According to hybrid DFT (HSE06), the (11-20) face of CdGa4SSb4 in R3m, No. 160 (4.3-Å-thick slab) has a surface energy of 0.39 J/m².
According to DFT-PBEsol, a neutral Cl-on-Mn antisite (Cl_{Mn}) in Br4Cl2MnTl2 in I4/mmm, No. 139 (36-atom host supercell, chemical potentials taken from the elemental phases) (remark: doubtful: the cell's symmetry or starting geometry may have kept it from a lower structure) has a formation energy of 5.72 eV.
At the DFT (r2SCAN) level, CeY3Rh4P4 (cerium yttrium rhodium phosphide) in C2, No. 5 shows a volume of 18.6 Å³ per atom.
At the DFT (r2SCAN) level, RbSc2F7 in Cmmm shows an electron effective mass of 2.51 electron masses.
According to DFT (LDA), the (100) face of ordered Ga0.6Al0.4As in I-4m2, No. 119 (8.0-Å-thick slab) has an electron affinity of 4.17 eV.
At the HSEsol+SOC level, a neutral S-site vacancy (V_{S}) (site 2 of 4) in a sheet of ordered Hf0.8Zr0.2S1.6Te0.4 (30 atoms per supercell) shows a computed widest gap near the Fermi level of 0.529 eV and a computed gap between filled and empty levels of 0.529 eV.
According to DFT (r2SCAN), a neutral Co-site vacancy (V_{Co}) in MnFe4Co3 intermetallic in R-3m, No. 166 (32-atom host supercell, chemical potentials taken from the elemental phases) has a formation energy of 2.50 eV.
At the HISS level, a film, in (110) orientation, of HfCu2In intermetallic (~9 Å thick, outermost Cu replaced by Ni) shows a density of states within about 0.2 eV of the Fermi level of 0.455 states/eV per atom.
According to WC, CrRu3 in P63/mmc has a computed band gap of 0.00 eV.
According to BEEF-vdW, As2La6P3Sb in C2/m, No. 12 has a density of states within about 0.4 eV of the Fermi level of 0.168 states/eV per atom.
At the hybrid DFT (HSE06) level, a neutral Sr-site vacancy (V_{Sr}) (site 2 of 2) in Sr3TiAl2O9 (strontium titanium aluminum oxide) in P-3m1, No. 164 (45-atom host supercell, chemical potentials taken from the elemental phases) (remark: doubtful: it includes the strain energy of another functional's geometry) shows a formation energy of 10.89 eV.
At the DFT (r2SCAN) level, the (010) face of Cu2SnTe3 (copper tin telluride) in Imm2, No. 44 (6.4-Å-thick slab) shows an ionization energy of 4.77 eV.